Simulation summary

Crystal & Space group & System & Functional & Remark & Result \\
\hline
TaSi3C2Ge2 & P3m1 & - & rVV10 & - & electronic density of states near the Fermi level (within about 0.2 eV) 0.358 states/eV per atom \\
rhombohedral Hf₂Ta₃C₅ & R3̄m & - & RPBE & - & electronic density of states near the Fermi level (within about 0.2 eV) 0.257 states/eV per atom \\
hexagonal IrPtAu₂ & P6̄m2 & - & LDA & - & electronic density of states near the Fermi level (within about 0.2 eV) 1.263 states/eV per atom; average Fermi velocity 3.056 10⁵ m/s \\
rhombohedral ordered Sn₀.₂₅Si₀.₂₅Ge₀.₅ & R3m & - & PW91 & - & electronic density of states near the Fermi level (within about 0.2 eV) 0.053 states/eV per atom \\
rutile PtO2 & P42/mnm & - & rSCAN & - & electronic density of states near the Fermi level (within about 0.2 eV) 0.321 states/eV per atom \\
antifluorite diiridium phosphide & - & - & LDA & - & electronic density of states near the Fermi level (within about 0.2 eV) 0.308 states/eV per atom; average Fermi velocity 9.683 10⁵ m/s \\
tetragonal ordered CdS₀.₅Te₀.₅ & P4/mmm & - & r2SCAN & - & electronic density of states near the Fermi level (within about 0.2 eV) 0.135 states/eV per atom \\
CeOTe & - & ultrathin sheet & PBEsol & doubtful & electronic density of states near the Fermi level (within about 0.2 eV) 0.915 states/eV per atom \\
rhombohedral HfTaSi₂ & R3̄m & - & PBEsol & - & electronic density of states near the Fermi level (within about 0.2 eV) 0.542 states/eV per atom; average Fermi velocity 4.745 10⁵ m/s \\
rhombohedral TiCrC₂ & R3̄m & +1.5% (0001) biaxial strain, out-of-plane dimension fixed & LDA & - & electronic density of states near the Fermi level (within about 0.2 eV) 0.547 states/eV per atom; average Fermi velocity 2.668 10⁵ m/s \\
tetragonal Sr₂ZrNbO₆ & I4/m & - & LDA & - & electronic density of states near the Fermi level (within about 0.2 eV) 0.239 states/eV per atom \\
cubic VFe₃N & Pm3̄m & - & PBEsol & doubtful & electronic density of states near the Fermi level (within about 0.2 eV) 1.123 states/eV per atom; spin polarisation near the Fermi level -0.95 %; highest spin magnetic moment among all atomic sites 1.563 μ_B \\
monoclinic SiSeI₂ & C2/m & - & LDA & - & electronic density of states near the Fermi level (within about 0.2 eV) 0.415 states/eV per atom \\
Nb2Te3Se & - & sheet & r2SCAN & - & electronic density of states near the Fermi level (within about 0.2 eV) 0.715 states/eV per atom \\
rhombohedral SrCN₂ (strontium cyanamide) & R3̄m & - & WC & doubtful & electronic density of states near the Fermi level (within about 0.2 eV) 0.139 states/eV per atom \\
A15 trivanadium silicide & Pm3̄n & at a pressure of 4 GPa & PBEsol & - & electronic density of states near the Fermi level (within about 0.2 eV) 1.502 states/eV per atom \\
HfMoSTe3 & P3m1 & - & rev-vdW-DF2 & - & electronic density of states near the Fermi level (within about 0.2 eV) 0.348 states/eV per atom \\
hexagonal CrVS₄ & P6̄m2 & +1.5% (0001) biaxial strain, out-of-plane dimension fixed & rev-vdW-DF2 & - & electronic density of states near the Fermi level (within about 0.2 eV) 0.395 states/eV per atom; spin polarisation near the Fermi level -26.33 %; highest spin magnetic moment among all atomic sites 0.584 μ_B \\
cubic Li₂InPb & Fm3̄m & under biaxial strain of +3% in the (001) plane & r2SCAN & doubtful: the k-mesh, or the interpolation on it, may be too coarse & electronic density of states near the Fermi level (within about 0.2 eV) 0.331 states/eV per atom; average Fermi velocity 11.00 10⁵ m/s \\
CoV2 & Fm-3m & - & PBE & - & electronic density of states near the Fermi level (within about 0.2 eV) 1.750 states/eV per atom; average Fermi velocity 2.392 10⁵ m/s \\
hexagonal CrN (chromium mononitride) & P6₃/mmc & - & PBE & - & electronic density of states near the Fermi level (within about 0.2 eV) 0.711 states/eV per atom \\
trigonal Mo₂ReS₆ & P3m1 & at a pressure of 1.5 GPa & r2SCAN+rVV10 & - & electronic density of states near the Fermi level (within about 0.2 eV) 0.271 states/eV per atom; spin polarisation near the Fermi level 60.40 % \\
L12 SiNi₃ & - & - & WC & doubtful & electronic density of states near the Fermi level (within about 0.2 eV) 0.453 states/eV per atom \\
Ag4CuAl5 & P-6m2 & - & revPBE & - & electronic density of states near the Fermi level (within about 0.2 eV) 0.275 states/eV per atom \\
rhombohedral AlNi & R3̄m & under biaxial strain of +3% in the (0001) plane & PBE & - & electronic density of states near the Fermi level (within about 0.2 eV) 0.394 states/eV per atom; average Fermi velocity 6.512 10⁵ m/s; strain energy 16.57 meV per atom; mean in-plane stress σ_∥ (positive = tensile) 6.933 GPa \\
TiTaRu2 & P4/mmm & -2% biaxial strain in the (110) plane & AM05 & - & electronic density of states near the Fermi level (within about 0.2 eV) 0.757 states/eV per atom; average Fermi velocity 3.291 10⁵ m/s; strain energy 13.52 meV per atom; mean in-plane stress σ_∥ (positive = tensile) -7.647 GPa \\
rhombohedral Mo₂RhNiAl₄ & R3̄m & at a pressure of 12 GPa & r2SCAN & - & electronic density of states near the Fermi level (within about 0.2 eV) 0.883 states/eV per atom \\
trigonal SrMn₂SbBi & P3m1 & - & LDA & doubtful & electronic density of states near the Fermi level (within about 0.2 eV) 0.477 states/eV per atom \\
orthorhombic ordered Sn₀.₅Ge₀.₅ & Imm2 & +2% uniaxial strain parallel to [010] & SCAN & - & electronic density of states near the Fermi level (within about 0.2 eV) 0.089 states/eV per atom \\
tetragonal ZnSiBi₂ & P4/mmm & - & vdW-DF & - & electronic density of states near the Fermi level (within about 0.2 eV) 0.543 states/eV per atom \\
hexagonal NiVN₂Br₂ & P6̄m2 & - & PBEsol & - & electronic density of states near the Fermi level (within about 0.2 eV) 0.875 states/eV per atom; spin polarisation near the Fermi level -22.31 %; highest spin magnetic moment among all atomic sites 1.201 μ_B \\
tetragonal ordered Al₀.₇₅In₀.₂₅ & I4/mmm & under biaxial strain of -2% in the (001) plane & PBEsol & - & electronic density of states near the Fermi level (within about 0.2 eV) 0.431 states/eV per atom \\